Calculated properties

WReSe2S2, sheet; GGA-PBEsol; DOS within ~0.4 eV of EF 0.377 states/eV per atom
La3Sn4Bi (I4/mcm, #140); GGA-PBEsol; DOS within ~0.4 eV of EF 0.592 states/eV per atom
CaPdPtGe2 (I-4m2, #119); optB88-vdW; DOS within ~0.4 eV of EF 0.504 states/eV per atom
D019 MoCo3; vdW-DF-C09; DOS within ~0.4 eV of EF 0.990 states/eV per atom; spin polarization near EF -1.55 %; largest on-site spin moment 0.275 μB
TaCo4Ag (F-43m, #216); N12; DOS within ~0.4 eV of EF 1.354 states/eV per atom; spin polarization near EF -45.41 %; largest on-site spin moment 0.830 μB
V5Al (C2/m, #12), Ti dopant on a vanadium site (Ti_V) (site 2 of 3), 1 in 20; r2SCAN+SOC; DOS within ~0.4 eV of EF 1.017 states/eV per atom
Cu12Al3Ge (Im-3m, #229); WC; DOS within ~0.4 eV of EF 0.291 states/eV per atom
TaRh2Ni (I4/mmm, #139); GGA-PBEsol; DOS within ~0.4 eV of EF 1.003 states/eV per atom
NiCu3O6 (Cmmm, #65); r²SCAN; DOS within ~0.4 eV of EF 0.305 states/eV per atom; spin polarization near EF -11.03 %; largest on-site spin moment 0.949 μB
Ti5V8 (R-3m, #166), neutral O in an interstitial position (O_i), 52-atom cell; r²SCAN; DOS within ~0.4 eV of EF 1.379 states/eV per atom
ZrAuZn4 (P6/mmm, #191), Ti dopant on a Zr site (Ti_Zr), 1 in 6; r²SCAN; DOS within ~0.4 eV of EF 0.385 states/eV per atom
CaYRh2 (P4/mmm, #123); HISS; DOS within ~0.4 eV of EF 0.276 states/eV per atom
Fe3Pt5 (P2/m, #10); r²SCAN; DOS within ~0.4 eV of EF 0.604 states/eV per atom; largest on-site spin moment 3.394 μB
Au3In4 (I-43d, #220), Hg dopant on an Au site (Hg_Au), 1 in 12; HSE06; DOS within ~0.4 eV of EF 0.278 states/eV per atom
MnPd6Bi (P4/mmm, #123); r²SCAN; DOS within ~0.4 eV of EF 0.592 states/eV per atom; spin polarization near EF -1.79 %; largest on-site spin moment 4.326 μB
TaMoRu3Pt3 (P-6m2, #187), Co dopant on a Pt site (Co_Pt), 1 in 9; r²SCAN; DOS within ~0.4 eV of EF 0.611 states/eV per atom
Hf2Ti2VSe10 (C2/m, #12); r2SCAN+D3(BJ); DOS within ~0.4 eV of EF 0.293 states/eV per atom; spin polarization near EF 51.52 %; largest on-site spin moment 1.467 μB
α-Ta2C (P-3m1, #164); r2SCAN+SOC; DOS within ~0.4 eV of EF 0.217 states/eV per atom
PdF3 (R-3c, #167), neutral F-site vacancy (V_F), 32-atom cell; GGA-PBEsol; DOS within ~0.4 eV of EF 0.551 states/eV per atom
HfMoAs (P31m, #157), Sn dopant on an As site (Sn_As) (9-fold site), 1 in 9; HSE06; DOS within ~0.4 eV of EF 0.371 states/eV per atom
TaMo4CN4 (P3m1), P substituting for C, 1 in 4; r2SCAN+rVV10; DOS within ~0.4 eV of EF 0.407 states/eV per atom
Pd3Ag (Cmmm, #65), Cd dopant on a Pd site (Cd_Pd) (next to 4 Ag and 8 Pd), 1 in 27; r²SCAN; DOS within ~0.4 eV of EF 0.937 states/eV per atom
Zr2TiPd5 (I4/mmm, #139); GGA-PBEsol; DOS within ~0.4 eV of EF 0.662 states/eV per atom; highest Gamma-point phonon wavenumber of the calculated cell 246.6 cm^-1
CaAu4Ag2 (I4/mmm); r2SCAN+D3(BJ); DOS within ~0.4 eV of EF 0.318 states/eV per atom
SrAgSi (P6_3/mmc, #194), Ba dopant on a Sr site (Ba_Sr), 1 in 8; r²SCAN; DOS within ~0.4 eV of EF 0.669 states/eV per atom
TaTi2SnSe8 (P3m1, #156), Bi dopant on a Ti site (Bi_Ti) (site 2 of 2), 25% Bi; LDA; DOS within ~0.4 eV of EF 0.436 states/eV per atom
YZr2Zn9 (C2/m); r2SCAN+SOC; DOS within ~0.4 eV of EF 0.627 states/eV per atom
Ta2Co3Si (P6_3/mmc, #194), Sb dopant on a Si site (Sb_Si), 1 in 6; OFR2; DOS within ~0.4 eV of EF 0.995 states/eV per atom
CaMgSn (Pnma, #62), Cd dopant on a Mg site (Cd_Mg), 12.5% Cd; LDA (remark: doubtful: the cell isn't fully relaxed); DOS within ~0.4 eV of EF 0.193 states/eV per atom
Zr5P2Se4 (C2/m); rVV10; DOS within ~0.4 eV of EF 0.376 states/eV per atom
ZrIr5P (P4/mmm), neutral Ir-on-Zr antisite, 28-atom cell; r2SCAN+SOC; DOS within ~0.4 eV of EF 0.601 states/eV per atom
Mg7CuSi4 (P-1, #2), close pair; LDA; DOS within ~0.4 eV of EF 0.277 states/eV per atom